Relaxed structures from a DFT study of Y on Zr's site next to interstitial F in ZrO2 (P21/c)

They can include metastable forms and reference structures, such as a clean host or a free molecule. Learned potentials proposed many of the starting structures, and made any amorphous part.

A periodic cell (FO96YZr47, charge -2), relaxed in HSE06:
145
Lattice="-4.2653 -10.3944 -5.2491 4.2653 -10.3944 5.2491 -11.1837 5.1972 5.2491" pbc="T T T"
Zr -3.363 -10.182 -3.709
O -4.926 -9.058 -2.747
O -4.477 -11.728 -2.501
O -4.472 -6.535 -2.509
O -2.585 -14.701 -1.833
O -7.763 -9.496 -1.835
O -2.612 -9.492 -1.799
O -2.601 -4.309 -1.83
Zr -6.042 -10.608 -1.536
Zr -6.052 -5.414 -1.542
Zr -3.79 -13.215 -1.109
Zr -8.966 -8.013 -1.117
Zr -3.804 -8.004 -1.091
O -2.09 -17.316 -0.796
O -7.215 -12.103 -0.85
O -2.091 -12.098 -0.761
O -7.253 -6.896 -0.803
O -2.099 -6.893 -0.778
O -12.515 -6.776 -0.522
O -0.218 -19.53 -0.108
O -5.301 -14.277 -0.146
O -0.227 -14.34 -0.114
O -10.542 -9.106 -0.127
O -5.384 -9.117 -0.132
O -0.233 -9.117 -0.097
O -10.516 -3.948 -0.086
O -5.376 -3.94 -0.132
O -0.207 -3.915 -0.141
O -4.912 -11.641 0.107
O -10.079 -6.485 0.139
O -4.923 -6.455 0.105
O -3.026 -13.899 0.799
O -8.21 -8.672 0.778
O -3.071 -8.664 0.824
O -13.339 -3.51 0.805
O -8.192 -3.515 0.787
O -3.056 -3.481 0.799
Zr -1.34 -17.976 1.086
Zr -6.51 -12.779 1.082
Zr -1.339 -12.786 1.108
Zr -6.492 -7.573 1.082
Zr -1.356 -7.554 1.13
Zr -11.637 -2.393 1.102
Zr -6.497 -2.386 1.097
Zr -1.338 -2.376 1.1
Zr -11.66 -7.576 1.163
Zr -4.271 -15.376 1.512
Zr 0.902 -15.388 1.526
Zr -9.395 -10.168 1.518
Zr -4.252 -10.197 1.513
Zr 0.893 -10.169 1.539
Zr -9.403 -4.976 1.539
Zr -4.256 -4.973 1.52
Zr 0.9 -4.99 1.539
Zr -4.262 0.228 1.518
O -2.533 -16.483 1.824
O -2.528 -11.288 1.812
O -7.648 -11.206 1.799
O -7.7 -6.1 1.832
O -2.531 -6.039 1.824
O -7.702 -0.911 1.84
O -2.533 -0.877 1.816
O -12.878 -6.123 1.947
O -5.831 -14.262 2.503
O -0.659 -14.269 2.507
O -10.965 -9.081 2.523
O -5.825 -9.054 2.484
O -0.696 -9.06 2.513
O -10.982 -3.872 2.521
O -5.828 -3.86 2.477
O -0.665 -3.866 2.498
O -5.821 1.362 2.49
O -5.347 -16.886 2.743
O -10.479 -11.733 2.736
O -5.372 -11.747 2.74
O -5.357 -6.53 2.706
O -5.371 -1.314 2.745
O -0.221 -11.737 2.756
O -10.519 -6.535 2.765
O -0.221 -6.531 2.754
O -10.513 -1.349 2.75
O -3.49 -14.7 3.405
O -3.555 -9.631 3.413
O -8.639 -9.493 3.413
O 1.635 -9.51 3.419
O -8.649 -4.302 3.412
O -3.533 -4.315 3.437
O -8.635 0.919 3.401
O -8.549 -14.67 3.462
Zr -12.07 -10.643 3.718
Zr -6.937 -10.627 3.716
Zr -1.798 -10.625 3.729
Zr -6.924 -5.425 3.721
Zr -12.068 -0.212 3.723
Zr -6.946 -0.207 3.723
Zr -6.953 -15.896 3.781
Zr -12.085 -5.413 3.762
Zr -1.843 -5.429 3.794
Zr -9.825 -13.255 4.128
Zr -4.709 -13.235 4.143
Zr -4.701 -8.059 4.099
Zr -9.807 2.407 4.147
Zr 0.462 -13.212 4.155
Zr -9.844 -8.024 4.162
Zr 0.427 -8.011 4.159
O -2.881 -7.17 4.247
Zr -9.837 -2.818 4.166
Zr -4.704 -2.787 4.16
O -2.98 -12.135 4.449
O -8.133 -12.093 4.462
O 2.156 -12.103 4.459
O -8.172 -6.883 4.464
O -8.15 -1.688 4.464
O -6.29 -9.176 5.115
O -1.097 -9.174 5.134
O -6.307 -3.918 5.061
O -5.824 -6.568 5.28
O -10.944 -11.667 5.365
O -5.796 -11.688 5.372
O -0.659 -11.679 5.378
O -10.955 -6.461 5.384
O -0.594 -6.497 5.365
O -10.96 -1.257 5.378
O -5.829 -1.224 5.354
O -10.971 3.941 5.392
F -2.8 -5.391 5.779
O -3.932 -8.763 5.96
O -9.085 -8.705 6.042
O 1.225 -8.696 6.044
O -9.081 -3.495 6.045
O -4.035 -3.221 6.073
O -9.069 1.659 6.051
Zr -7.38 -7.584 6.343
Zr -2.303 -7.531 6.333
Zr -7.341 -2.414 6.355
Zr -5.141 -10.181 6.754
Y -5.015 -5.071 6.753
O -8.576 -11.303 7.09
O -8.603 -6.096 7.07
O -8.569 -0.927 7.097
O -3.623 -6.658 7.561
O -6.704 -9.095 7.725
O -6.735 -3.852 7.796
O -6.353 -6.591 8.024
Zr -7.823 -5.409 8.965

A periodic cell (FO96YZr47, charge -2), relaxed in DD-r2SCAN (20.6% exact exchange):
145
Lattice="-4.2734 -10.3983 -5.2344 4.2734 -10.3983 5.2344 -11.1317 5.1992 5.2344" pbc="T T T"
Zr -3.368 -10.189 -3.701
O -4.929 -9.058 -2.736
O -4.468 -11.733 -2.503
O -4.464 -6.538 -2.511
O -2.602 -14.726 -1.809
O -7.766 -9.524 -1.81
O -2.631 -9.516 -1.773
O -2.616 -4.329 -1.808
Zr -6.031 -10.606 -1.534
Zr -6.04 -5.409 -1.54
Zr -3.786 -13.212 -1.108
Zr -8.946 -8.009 -1.116
Zr -3.8 -7.999 -1.091
O -7.182 -12.133 -0.87
O -2.073 -17.342 -0.814
O -2.07 -12.126 -0.779
O -7.22 -6.921 -0.824
O -2.08 -6.915 -0.797
O -12.474 -6.778 -0.518
O -0.224 -19.536 -0.105
O -5.294 -14.282 -0.142
O -0.235 -14.345 -0.109
O -10.522 -9.107 -0.123
O -5.376 -9.121 -0.129
O -0.241 -9.117 -0.091
O -10.494 -3.949 -0.083
O -5.37 -3.94 -0.128
O -0.211 -3.912 -0.14
O -4.891 -11.642 0.097
O -10.04 -6.483 0.131
O -4.904 -6.452 0.095
O -3.034 -13.875 0.818
O -8.201 -8.65 0.793
O -3.078 -8.639 0.84
O -13.312 -3.489 0.818
O -8.183 -3.489 0.801
O -3.061 -3.456 0.813
Zr -1.33 -17.986 1.081
Zr -6.487 -12.789 1.076
Zr -1.33 -12.792 1.104
Zr -6.469 -7.578 1.076
Zr -1.348 -7.559 1.125
Zr -11.599 -2.395 1.096
Zr -6.474 -2.388 1.091
Zr -1.328 -2.38 1.094
Zr -11.619 -7.579 1.163
Zr -4.254 -15.384 1.505
Zr 0.904 -15.396 1.519
Zr -9.363 -10.176 1.511
Zr -4.236 -10.203 1.504
Zr 0.895 -10.174 1.532
Zr -9.372 -4.979 1.533
Zr -4.24 -4.976 1.512
Zr 0.902 -4.993 1.531
Zr -4.246 0.225 1.511
O -2.503 -16.463 1.796
O -2.495 -11.261 1.782
O -7.603 -11.189 1.77
O -7.655 -6.076 1.804
O -2.501 -6.015 1.796
O -7.658 -0.888 1.815
O -2.503 -0.852 1.789
O -12.82 -6.102 1.931
O -5.817 -14.27 2.497
O -0.655 -14.269 2.504
O -10.93 -9.08 2.522
O -5.806 -9.054 2.479
O -0.691 -9.058 2.511
O -10.949 -3.867 2.519
O -5.809 -3.857 2.473
O -0.663 -3.865 2.495
O -5.801 1.365 2.486
O -5.319 -16.894 2.724
O -5.339 -11.754 2.72
O -10.433 -11.736 2.72
O -0.204 -11.74 2.74
O -5.326 -6.532 2.689
O -0.204 -6.532 2.739
O -10.464 -1.347 2.734
O -5.338 -1.315 2.728
O -10.47 -6.536 2.751
O -3.486 -14.727 3.414
O -3.547 -9.651 3.415
O -8.616 -9.517 3.419
O 1.627 -9.532 3.426
O -8.626 -4.321 3.419
O -3.527 -4.335 3.439
O -8.606 0.911 3.401
O -8.525 -14.688 3.462
Zr -12.022 -10.639 3.707
Zr -6.901 -10.623 3.701
Zr -1.779 -10.618 3.716
Zr -6.889 -5.42 3.708
Zr -12.017 -0.202 3.711
Zr -6.909 -0.198 3.709
Zr -6.917 -15.895 3.769
Zr -12.036 -5.407 3.753
Zr -1.821 -5.421 3.777
Zr -9.782 -13.251 4.112
Zr -4.682 -13.233 4.128
Zr 0.474 -13.208 4.14
Zr -4.67 -8.054 4.081
Zr -9.802 -8.02 4.148
Zr 0.44 -8.007 4.145
Zr -4.676 -2.782 4.144
Zr -9.758 2.423 4.129
O -2.845 -7.175 4.216
Zr -9.795 -2.809 4.152
O -2.939 -12.159 4.412
O -8.077 -12.114 4.43
O 2.181 -12.125 4.426
O -8.116 -6.905 4.428
O -8.096 -1.703 4.431
O -6.259 -9.176 5.102
O -1.083 -9.173 5.124
O -6.274 -3.919 5.051
O -10.885 -11.667 5.341
O -5.752 -11.686 5.346
O -5.779 -6.567 5.259
O -0.57 -6.491 5.342
O -5.785 -1.22 5.329
O -0.632 -11.676 5.353
O -10.896 -6.458 5.362
O -10.902 -1.251 5.355
O -10.913 3.949 5.369
F -2.78 -5.397 5.764
O -3.906 -8.754 5.944
O -9.052 -8.684 6.041
O 1.228 -8.673 6.045
O -9.047 -3.472 6.044
O -4.01 -3.21 6.067
O -9.034 1.683 6.052
Zr -7.332 -7.588 6.323
Zr -2.272 -7.537 6.312
Zr -7.294 -2.417 6.334
Zr -5.101 -10.186 6.729
Y -4.971 -5.077 6.729
O -8.51 -11.283 7.05
O -8.537 -6.074 7.028
O -8.503 -0.904 7.058
O -3.589 -6.671 7.546
O -6.66 -9.093 7.705
O -6.692 -3.849 7.775
O -6.302 -6.59 7.994
Zr -7.765 -5.403 8.938

A periodic cell (FO96YZr47, charge -2), relaxed in r2SCAN:
145
Lattice="-4.2817 -10.4501 -5.2588 4.2817 -10.4501 5.2588 -11.1779 5.2251 5.2588" pbc="T T T"
Zr -3.378 -10.234 -3.72
O -4.947 -9.102 -2.75
O -4.477 -11.792 -2.513
O -4.473 -6.571 -2.521
O -2.61 -14.804 -1.812
O -7.791 -9.574 -1.814
O -2.638 -9.566 -1.776
O -2.623 -4.353 -1.813
Zr -6.048 -10.663 -1.538
Zr -6.058 -5.44 -1.545
Zr -3.799 -13.282 -1.116
Zr -8.978 -8.054 -1.124
Zr -3.814 -8.043 -1.098
O -7.207 -12.196 -0.877
O -2.079 -17.432 -0.822
O -2.075 -12.19 -0.789
O -7.244 -6.959 -0.833
O -2.086 -6.952 -0.806
O -12.517 -6.817 -0.526
O -0.228 -19.633 -0.107
O -5.315 -14.353 -0.145
O -0.239 -14.417 -0.11
O -10.562 -9.153 -0.125
O -5.399 -9.166 -0.13
O -0.245 -9.163 -0.093
O -10.535 -3.969 -0.085
O -5.392 -3.96 -0.13
O -0.215 -3.932 -0.141
O -4.905 -11.699 0.099
O -10.072 -6.514 0.133
O -4.918 -6.483 0.097
O -3.046 -13.94 0.827
O -8.231 -8.69 0.801
O -3.091 -8.679 0.848
O -13.36 -3.504 0.826
O -8.214 -3.503 0.809
O -3.073 -3.47 0.819
Zr -1.335 -18.071 1.088
Zr -1.334 -12.851 1.111
Zr -6.509 -12.849 1.083
Zr -6.492 -7.611 1.083
Zr -1.353 -7.592 1.132
Zr -11.639 -2.402 1.104
Zr -6.497 -2.395 1.098
Zr -1.333 -2.387 1.101
Zr -11.66 -7.612 1.17
Zr -4.273 -15.457 1.509
Zr 0.903 -15.468 1.524
Zr -9.4 -10.221 1.516
Zr -4.254 -10.249 1.509
Zr 0.895 -10.22 1.537
Zr -9.408 -4.999 1.538
Zr -4.259 -4.996 1.516
Zr 0.902 -5.014 1.536
Zr -4.264 0.23 1.516
O -2.514 -16.542 1.8
O -2.506 -11.314 1.785
O -7.633 -11.242 1.774
O -7.684 -6.103 1.808
O -2.513 -6.043 1.8
O -7.688 -0.889 1.819
O -2.514 -0.854 1.794
O -12.867 -6.127 1.934
O -5.845 -14.341 2.507
O -0.664 -14.34 2.514
O -10.976 -9.126 2.532
O -5.833 -9.097 2.49
O -0.7 -9.103 2.521
O -10.994 -3.885 2.53
O -5.837 -3.875 2.485
O -0.672 -3.884 2.505
O -5.828 1.374 2.495
O -5.338 -16.978 2.738
O -10.47 -11.796 2.734
O -5.359 -11.814 2.734
O -5.344 -6.564 2.704
O -10.502 -1.354 2.748
O -5.357 -1.322 2.742
O -0.205 -11.799 2.754
O -10.507 -6.569 2.766
O -0.205 -6.565 2.753
O -3.504 -14.804 3.435
O -3.564 -9.703 3.435
O -8.651 -9.568 3.44
O 1.629 -9.581 3.447
O -8.661 -4.345 3.44
O -8.64 0.915 3.42
O -8.56 -14.765 3.482
O -3.542 -4.356 3.455
Zr -12.067 -10.697 3.726
Zr -6.928 -10.681 3.721
Zr -1.788 -10.676 3.735
Zr -6.916 -5.451 3.728
Zr -12.063 -0.208 3.73
Zr -6.936 -0.203 3.728
Zr -6.943 -15.98 3.789
Zr -1.831 -5.451 3.795
Zr -12.081 -5.439 3.773
Zr -9.824 -13.322 4.13
Zr -4.706 -13.303 4.145
Zr -4.694 -8.097 4.098
Zr -9.802 2.428 4.148
Zr 0.469 -13.279 4.157
Zr -9.844 -8.065 4.165
Zr 0.433 -8.051 4.162
O -2.86 -7.214 4.229
Zr -9.837 -2.828 4.17
Zr -4.699 -2.801 4.161
O -8.111 -12.177 4.446
O -2.955 -12.223 4.428
O 2.184 -12.188 4.442
O -8.151 -6.943 4.444
O -8.13 -1.714 4.447
O -6.292 -9.223 5.125
O -1.097 -9.22 5.145
O -6.304 -3.941 5.076
O -5.803 -6.6 5.286
O -10.927 -11.725 5.367
O -5.775 -11.744 5.372
O -0.637 -11.734 5.38
O -10.937 -6.489 5.388
O -0.576 -6.523 5.367
O -10.944 -1.257 5.381
O -5.808 -1.225 5.356
O -10.956 3.97 5.396
F -2.803 -5.425 5.786
O -3.926 -8.796 5.974
O -9.093 -8.724 6.074
O 1.224 -8.713 6.078
O -9.086 -3.486 6.076
O -4.031 -3.226 6.098
O -9.074 1.694 6.087
Zr -2.287 -7.57 6.342
Zr -7.365 -7.622 6.354
Zr -7.325 -2.425 6.366
Zr -5.13 -10.232 6.758
Y -4.999 -5.099 6.762
O -8.549 -11.336 7.078
O -8.575 -6.1 7.056
O -8.542 -0.907 7.087
O -3.614 -6.703 7.577
O -6.696 -9.136 7.74
O -6.727 -3.869 7.809
O -6.33 -6.622 8.033
Zr -7.803 -5.433 8.983
